Computed values

rVV10 predicts that V3CrSe8 (space group R-3m) has a volume of 21.0 Å³ per atom.
GAM predicts that CdHgZn2TeSe3 (space group Pm) has a volume of 30.1 Å³ per atom.
PET-MAD-S 1.6 (machine-learned potential) gives Zr5Cu2Al (space group I4/mmm) a volume of 19.0 Å³ per atom.
r²SCAN+SOC gives MgAuZn2 (space group I4/mmm) a volume of 15.6 Å³ per atom.
MEAM (force field) predicts that Mn2CoFe3 (space group P-3m1) has a volume of 11.8 Å³ per atom.
HSE06+D3 gives BaTeS (space group P2_1/m) a volume of 33.2 Å³ per atom.
PET-OMat-S (machine-learned potential) predicts that MgPtIn (space group I4mm) has a volume of 18.3 Å³ per atom.
r2SCAN gives Zn3Se2Te (space group I-4m2) a volume of 24.6 Å³ per atom.